Q: What does LDA give for a two-dimensional structure of WReS4 (in-plane uniaxial ε = -1%, ⊥ shortest lattice translation)?
A: The workfunction is 4.5 eV.

Task: estimate the PBEsol result for a two-dimensional structure of HfZrSe3Te (-0.5% equibiaxial in-plane strain).
Answer: workfunction 5.0 eV

Task: estimate the rev-vdW-DF2 result for a two-dimensional structure of HfZrSb2ICl.
Answer: workfunction 4.8 eV

Q: What does PBEsol give for a two-dimensional structure of VFeCl6?
A: The workfunction is 6.2 eV.